Calculated properties

intermetallic Mo4Re (space group No. 12), (001)-plane biaxial strain: -0.5% by GGA-PBEsol → distance from Mo to its farthest first-shell neighbor 2.721 Å, lattice strain Δd/d0 of the (001) planes 0.499 %
intermetallic MoNbAl4 (space group No. 3), at 10 GPa by GGA-PBE → distance from Mo to its farthest first-shell neighbor 3.092 Å, ΔV/V -6.515 %
WMoTe4 (space group Pm), -2% biaxial strain in the (001) plane by PBE+D3(BJ) → distance from Mo to its farthest first-shell neighbor 2.818 Å
W2MoVS8 (space group Pmm2), -2% uniaxial strain along [001] by PBE+D3(BJ) → distance from Mo to its farthest first-shell neighbor 2.388 Å, mean transverse normal strain 0.359 %
TaMoS4 (tantalum molybdenum sulfide) (space group No. 6), (001)-plane biaxial strain: +1.2% by PBE+D3(BJ) → distance from Mo to its farthest first-shell neighbor 2.429 Å, lattice strain Δd/d0 of the (001) planes -0.422 %
WMoO6 (tungsten molybdenum oxide) (space group No. 35), at 6 GPa by GGA-PBE → distance from Mo to its farthest first-shell neighbor 1.790 Å, ΔV/V -4.034 %
TaW3Mo3 (space group Cm), +1% biaxial strain in the (001) plane by GGA-PBE → distance from Mo to its farthest first-shell neighbor 3.265 Å, lattice strain Δd/d0 of the (001) planes -0.823 %
TiMoSi4 (titanium molybdenum silicide) (space group No. 38) by GGA-PBEsol → distance from Mo to its farthest first-shell neighbor 2.904 Å
Mo5CrN6 (space group C2/m), -2% biaxial strain in the (001) plane by GGA-PBEsol → distance from Mo to its farthest first-shell neighbor 2.177 Å, lattice strain Δd/d0 of the (001) planes 1.125 %
MoWS2Se2 (space group No. 8), (100)-plane biaxial strain: -0.5% by PBE+D3(BJ) → distance from Mo to its farthest first-shell neighbor 2.525 Å, lattice strain Δd/d0 of the (100) planes 0.189 %
intermetallic TaMo2 (space group No. 69), (001)-plane biaxial strain: -0.75% by GGA-PBE → distance from Mo to its farthest first-shell neighbor 3.237 Å, lattice strain Δd/d0 of the (001) planes 0.724 %
MoReP2Cl2 (space group Cm), -1.5% biaxial strain in the (100) plane by PBE+D3(BJ) → distance from Mo to its farthest first-shell neighbor 2.488 Å, lattice strain Δd/d0 of the (100) planes 0.987 %
Mo3ReS8 (molybdenum rhenium sulfide) (space group No. 25), (010)-plane biaxial strain: -2% by PBE+D3(BJ) → distance from Mo to its farthest first-shell neighbor 2.424 Å, lattice strain Δd/d0 of the (010) planes 0.895 %
WMo3N4 (tungsten molybdenum nitride) (space group No. 44), -2.4% uniaxial deformation along [001] by LDA → distance from Mo to its farthest first-shell neighbor 2.184 Å, mean transverse normal strain 0.580 %
Cd2SiMoO7 (space group No. 8), -2% uniaxial deformation along [010] by GGA-PBEsol → distance from Mo to its farthest first-shell neighbor 1.830 Å, mean transverse normal strain 0.651 %
intermetallic Mo2RhPt (space group No. 25) by GGA-PBEsol → distance from Mo to its farthest first-shell neighbor 2.785 Å